Simulation summary

DFT (r2SCAN) run on Y2MgPd2 (Immm, orthorhombic) finished: unscreened plasma frequency = 4.09 eV, Fermi velocity v_F (rms) = 4.82 ×10⁵ m/s, figure of merit ρ_0λ = 15.0 ×10⁻¹⁶ Ω m², smallest intraband plasma frequency = 3.10 eV, maximum plasma frequency = 5.41 eV, ρλ along the most favorable axis = 9.41 ×10⁻¹⁶ Ω m²
DFT (r2SCAN) run on TbCo9Si4 (I4/mcm) finished: formation energy from the elements = -0.40 eV per atom